Calculated properties

We ran HSE on cubic Na₄Li₃Mo₃O₁₂Cl (P4̄3n, no. 218) and found that its calculated band gap is 6.22 eV.

We ran HSE on rhombohedral NaCaF₃ (R3c, no. 161) and found that its calculated band gap is 8.96 eV.